DFT results

InMn$_4$Hf [F-43m], Ti dopant on a Hf site, 1 in 4
functional: r2SCAN meta-GGA
remark: doubtful
energy of substitution: 0.1 eV